DFT results

crystal	symmetry	system	functional	remark	magnetic moment [μ_B/atom]
FeV2TeS5	Cm	-	LDA	-	0.2
orthorhombic PbCuPt2O6	Cmmm, No. 65	cell parameters taken from PbPdPt2O6	LDA	-	0.0
tetragonal EuCuSF	P4/nmm, No. 129	uniaxial [001] strain of +2%	TASK	-	1.8
tetragonal VFe2Ni3	P4/mmm, No. 123	-	v2-sregTM	-	1.1
tetragonal HfMn2Hg3	P4/mmm, No. 123	-	AM05	-	0.0
tetragonal CaFe2Si2	I4/mmm, No. 139	uniaxial [001] strain of -3%	SOGGA11	-	0.0
hexagonal ReCoGe	P-62m, No. 189	-	LDA (VWN)	-	0.0
trigonal PtCo4Pd	P3m1, No. 156	-	LDA	-	1.2
SnTaVS6	P312	-	rev-vdW-DF2	-	0.1
rhombohedral RbPrTe2	R-3m, No. 166	-	r2SCAN	-	0.5
C4H8CuN2O4	P21/c	-	PBEsol+SOC	-	0.1
OsReO6	-	sheet, +1.6% biaxial strain in its plane	r2SCAN+rVV10	-	0.2
Pt4Ni3	R3	spins alternating (0001) planes	r2SCAN	-	0.0
tetragonal YNiO2	P4/mmm, No. 123	cell parameters taken from LaNiO2	HISS	doubtful	0.2
rhombohedral PbMoF6	R-3m, No. 166	-	MS-B86bl	-	0.2
tetragonal CrPt6Cu	I4/mmm, No. 139	-	r2SCAN	-	0.4
MoPO5	C2/c	at 4 GPa	r2SCAN	-	0.1
Mn2IrIn	F-43m	on the lattice of Mn2CoIn	PBEsol	-	0.5
tetragonal Pd3NiAu2	P4/mmm, No. 123	AFM, alternating (001) planes	r2SCAN	-	0.0
tetragonal ScMn2Al5	I4/mmm, No. 139	+0.8% (001) biaxial strain	TM	-	0.0
monoclinic Hf3Zr2CrN6	P2/m, No. 10	uniaxial [100] strain of +1%	r2SCAN	-	0.2
Cr4ZrSe8	P-3m1	+1.5% biaxial strain in the (0001) plane	OFR2	-	0.9
rhombohedral AgNi2AsO6	R3, No. 146	AFM, alternating (10-11) planes	MS-B86bl	-	0.2
monoclinic IrMn3Ag2	Pm, No. 6	-3% (001) biaxial strain, out-of-plane dimension fixed	HSE06	-	0.7
MnZnS2	P3m1	spins alternating (0001) planes	LDA	-	0.0
monoclinic Co2Pd2Ni3	Cm, No. 8	-	r2SCAN	-	1.0
monoclinic TiTaO4	C2/m, No. 12	-	HSE06	-	0.2
Eu2ZnAs2	P63mc	-	PBE+U	-	2.8
trigonal TiMoReS6	P3m1, No. 156	-	PBEsol+SOC	-	0.0
tetragonal Ni5Co2Sn	I4/mmm, No. 139	at 5 GPa	PBEsol	-	0.6
CrTi2Te4	C2/m	spins parallel	LDA	-	0.4
trigonal V3S2Se4	P3m1, No. 156	-	rev-vdW-DF2	-	0.3